DFT results

We ran DFT (PBEsol) on Ir3Ni (No. 47) and found that its electronic DOS in a window of about ±0.2 eV centered on the Fermi energy is 1.125 states/eV per atom, its Fermi-surface average of v_F is 3.455 10⁵ m/s, its shear modulus (VRH average) is 186.8 GPa, its Hill-averaged Young's modulus is 475.6 GPa, its ν_H is 0.273 and its polycrystalline longitudinal elastic wave velocity v_l is 5.478 km s⁻¹.

When a neutral native Pb interstitial in Cs2F6Pb (No. 164) (27-atom cell, from the pure elements) is calculated with DFT (PBEsol), the energy of formation is -1.0 eV.

We ran hybrid DFT (HSE06) on a neutral Pd-on-Cu antisite in RbPdCuF5 (Imma) (32-atom cell, from the pure elements) (remark: doubtful: it includes the strain energy of another functional's geometry) and found that its energy of formation is 1.3 eV.

We ran HISS on the AgBaFS (100) surface (No. 129) (16.8 Å film) and found that its theoretical minimum direct band gap is 2.784 eV.

We ran SOGGA11 on Y3Pd2Si3 (P21/m) and found that its electronic DOS in a window of about ±0.4 eV centered on the Fermi energy is 0.405 states/eV per atom.

We ran HISS+SOC on the La2OSe2 (100) surface (No. 36) (4.2 Å film) and found that its theoretical minimum direct band gap is 3.966 eV.

We ran MS1 on a neutral native S interstitial in AuCu2GaS4 (No. 121) (32-atom cell, from the pure elements) (remark: doubtful: it includes the strain energy of another functional's geometry) and found that its energy of formation is 1.4 eV.

We ran DFT (r2SCAN) on the CrF4Na2 (010) surface (No. 14) (4.7 Å film) and found that its IP is 3.4 eV.

We ran OFR2 on Ca2LaNi (No. 99) and found that its electronic DOS in a window of about ±0.2 eV centered on the Fermi energy is 0.963 states/eV per atom and its Fermi-surface average of v_F is 2.555 10⁵ m/s.

When AlGaInO6Sc (No. 146) is calculated with DFT (PBEsol), the Debye temperature from elastic constants is 610.4 K.

When a neutral Se-on-Pb antisite (site 2 of 2) in MgPb2Sn2Se5 (Imm2) (30-atom cell) is calculated with DFT (PBEsol), the theoretical energy separation between the highest filled and lowest empty states is 0.000 eV.

We ran DFT (r2SCAN) on a neutral In antisite on the Mg site in In9Mg2Sr (No. 123) (24-atom cell) and found that its electronic DOS in a window of about ±0.4 eV centered on the Fermi energy is 0.413 states/eV per atom.

We ran PBEsol+D3(BJ) on the AsBa2NZn (010) surface (No. 11) (8.3 Å film) and found that its theoretical band gap is 0.9 eV.

We ran hybrid DFT (HSE06) on the AgCu2Sn4 (10-11) surface (No. 166) (11.2 Å film) (remark: doubtful: it includes the strain energy of another functional's geometry) and found that its surface energy is 0.6 J/m2.

When the (11-20) surface of Pb3SnS3Se (R3m) (10.4 Å film) is calculated with hybrid DFT (HSE06) (remark: doubtful: the cell's symmetry or starting geometry may have kept it from a lower structure), the surface energy is 0.3 J/m2.

When BaSe2O5 (C2/c) is calculated with OFR2, the directionally averaged hole effective mass (harmonic mean) is 1.443 m_e.

We ran hybrid DFT (HSE06) on the C3HfZr2 (001) surface (No. 139) (13.9 Å film) and found that its theoretical band gap is 0.0 eV.

We ran DFT (r2SCAN) on a neutral Sn antisite on the Mg site (8-fold site) in CoMg6Sn2 (No. 189) (27-atom cell) and found that its electronic DOS in a window of about ±0.4 eV centered on the Fermi energy is 0.408 states/eV per atom, its spin polarisation near the Fermi level is -13.15 %, its net spin magnetisation per cell is 1.02 μB and its largest local magnetic moment (spin contribution) is 0.809 μB.

When As3Cl4Hg6P (No. 1) is calculated with rev-vdW-DF2, the cell volume per atom is 29 A^3/atom.

We ran DFT (r2SCAN) on the As2Mn3O2Sr2 (100) surface (No. 139) (7.8 Å film) (remark: doubtful) and found that its vacuum work function is 3.2 eV.

When a Ni-for-Cu substitution in CuSeSrTe2Y (No. 63) (1 in 6) is calculated with DFT (PBEsol) (remark: doubtful), the theoretical largest eigenvalue gap in the neighborhood of the Fermi level is 0.298 eV.

We ran DFT (r2SCAN) on the CoCuLa2O6 (11-20) surface (No. 148) (10.9 Å film) (remark: doubtful) and found that its magnetic moment per atom is 0.2 μ_B/atom.

We ran hybrid DFT (HSE06) on Al4AsGaP2Sb2 (No. 5) and found that its energy relative to the composition-weighted average of GaAl4P2As3 and GaAl4P2Sb3 in their Imm2 forms is 12.70 meV per atom.

We ran DFT (PBEsol) on CdSSe2TeZn3 (No. 46) and found that its directionally averaged hole effective mass (harmonic mean) is 0.196 m_e and its energy relative to the composition-weighted average of Cd4SSe2Te and Zn4SSe2Te in their Amm2 forms is 12.45 meV per atom.